Computed values

monoclinic hafnia in P21/c, H–S defect pair (H_i–S_O), on the O site with 3 Hf neighbours at a mean 2.08 Å, net spin 1 μB at charge 0 and 0 μB at charge -1 / r2SCAN (remark: one charge is never the lowest (negative U); such values missed their lab check) / PL FWHM (0 K, electron capture, initial charge 0): 0.58 eV
4H-silicon carbide, vacancy–O defect pair (Vac_C–O_C), on the hexagonal site of C and the quasi-cubic site of C, net spin 0 μB at charge +2 and 1 μB at charge +1 / HSE06 (remark: such values missed their lab check) / PL FWHM (0 K, electron capture, initial charge +2): 0.40 eV / full width at half maximum of the emission band at 0 K for hole capture at charge +1: 0.39 eV
HfZrO4 in Pc, Mg on Hf's site next to interstitial H, net spin 1 μB at charge -2 and 0 μB at charge -3 / DD-r2SCAN (remark: one charge is never the lowest (negative U); a lower electronic state was found; the pair isn't bound at some charges; one vibration describes it poorly; the host also self-traps holes; such values missed their lab check) / full width at half maximum of the emission band at 0 K for hole capture at charge -3: 0.52 eV
diamond cubic Si in Fd-3m, As on Si's site next to As on Si's site, net spin 0 μB at charge +2 and 1 μB at charge +1 / DD-r2SCAN (remark: the pair isn't bound at some charges; such values missed their lab check) / PL FWHM (0 K, electron capture, initial charge +2): 0.13 eV / full width at half maximum of the emission band at 0 K for hole capture at charge +1: 0.17 eV